Calculations on Cu1 Ga3 Y3 (No. 12) with r2SCAN yield an Y 4d PDOS per atom integrated over occupied states of 2.0, a DOS-weighted average of E − EF over occupied Y 4d states of -1.87 eV, a Cu 3d PDOS per atom integrated over occupied states of 9.7, a DOS-weighted average of E − EF over occupied Cu 3d states of -3.18 eV, a Ga 4s PDOS per atom integrated over occupied states of 1.1 and a DOS-weighted average of E − EF over occupied Ga 4s states of -6.35 eV.
Calculations on ScTi2Ni4Ge4 (Immm) with r2SCAN yield a Ge 4s PDOS per atom integrated over occupied states of 1.4, a DOS-weighted average of E − EF over occupied Ge 4s states of -9.63 eV, a Ge 4p PDOS per atom integrated over occupied states of 3.3 and a DOS-weighted average of E − EF over occupied Ge 4p states of -3.79 eV.
With r²SCAN+rVV10, we obtain for Cs1 Er1 S2 (No. 194) a Cs 5p PDOS per atom integrated over occupied states of 5.9, a band center ε_5p − E_VBM of occupied Cs states of -8.00 eV, an Er 5d PDOS per atom integrated over occupied states of 1.8, a S 3p PDOS per atom integrated over occupied states of 4.9 and a band center ε_3p − E_VBM of occupied S states of -1.42 eV.
Calculations on Ba2HgAsP (Cmc21) with r²SCAN+rVV10 yield an As 4p PDOS per atom integrated over occupied states of 4.8, a band center ε_4p − E_VBM of occupied As states of -1.32 eV, a P 3p PDOS per atom integrated over occupied states of 4.7 and a band center ε_3p − E_VBM of occupied P states of -1.77 eV.
Calculations on C12H19Cl3O3Si2 (No. 2) with r²SCAN+rVV10 yield a H 1s PDOS per atom integrated over occupied states of 0.6, a band center ε_1s − E_VBM of occupied H states of -5.15 eV, a Si 3p PDOS per atom integrated over occupied states of 1.4, a band center ε_3p − E_VBM of occupied Si states of -4.22 eV, a C 2p PDOS per atom integrated over occupied states of 3.0 and a band center ε_2p − E_VBM of occupied C states of -4.93 eV.
Calculations on KLaF4 (Pnma) with r2SCAN yield a K 3p PDOS per atom integrated over occupied states of 6.0, a band center ε_3p − E_VBM of occupied K states of -9.16 eV, a La 5d PDOS per atom integrated over occupied states of 0.9, a band center ε_5d − E_VBM of occupied La states of -1.88 eV, a La 4f PDOS per atom integrated over occupied states of 0.2 and a band center ε_4f − E_VBM of occupied La states of -1.14 eV.
With r²SCAN+U, we obtain for Ac1 Cs1 O7 W2 (No. 123) a Cs 5p PDOS per atom integrated over occupied states of 6.0, a band center ε_5p − E_VBM of occupied Cs states of -8.99 eV, an Ac 6d PDOS per atom integrated over occupied states of 1.0, a band center ε_6d − E_VBM of occupied Ac states of -4.98 eV, an Ac 5f PDOS per atom integrated over occupied states of 0.4 and a band center ε_5f − E_VBM of occupied Ac states of -4.55 eV.
Calculations on FeAl4 (C2/c) with r2SCAN yield a Fe 3d PDOS per atom integrated over occupied states of 7.2, a DOS-weighted average of E − EF over occupied Fe 3d states of -2.30 eV, an Al 3p PDOS per atom integrated over occupied states of 2.1 and a DOS-weighted average of E − EF over occupied Al 3p states of -3.86 eV.